Compound	Symmetry	Method	Energy of formation [eV per atom]
Sn3VO5	P21/c	r2SCAN+U+rVV10	-1.82